Computed values

Crystal  Case  Functional  Remark  Result
gaseous ZrH(vinyl)2  name: hydridodivinylzirconium  ωB97M-V//ωB97X-D3(BJ)  not checked against measurements  adiabatic ionization energy (AIE) 6.18 eV
gaseous Nb(SiMe3)Cl3  name: trichloro(trimethylsilyl)niobium  ωB97M-V//ωB97X-D3(BJ)  not checked against measurements; a ground state's spin is unsure  adiabatic ionization energy (AIE) 7.20 eV
gaseous Ni(allyl)(hfac)  name: (allyl)(hexafluoroacetylacetonato)nickel  PBE0-D3(BJ)//ωB97X-D3(BJ)  not checked against measurements  ionization energy (adiabatic, cation rearranged) 8.26 eV; electron affinity at the fixed neutral geometry 0.98 eV; adiabatic EA 1.43 eV; anion vertical detachment energy 1.74 eV
gaseous ScCp(SH)  name: (cyclopentadienyl)(sulfanyl)scandium  ωB97M-V//ωB97X-D3(BJ)  not checked against measurements  adiabatic ionization energy (AIE) 5.97 eV
gaseous Nb(O)HEt  name: ethylhydridooxoniobium  ωB97M-V//ωB97X-D3(BJ)  not checked against measurements  adiabatic ionization energy (AIE) 7.16 eV
gaseous MoF5(hmds)  name: (bis(trimethylsilyl)amido)pentafluoromolybdenum  r²SCAN-D4//ωB97X-D3(BJ)  not checked against measurements; the ion is at best metastable  adiabatic ionization energy (AIE) 9.05 eV
gaseous ScCpBr  name: bromo(cyclopentadienyl)scandium  ωB97M-V//ωB97X-D3(BJ)  not checked against measurements  adiabatic ionization energy (AIE) 6.15 eV
gaseous MnEt(CO)5  name: pentacarbonyl(ethyl)manganese  B2GP-PLYP-D3(BJ)//ωB97X-D3(BJ)  not checked against measurements; the double hybrid and the other functionals disagree; spin-contaminated  adiabatic ionization energy (AIE) 8.87 eV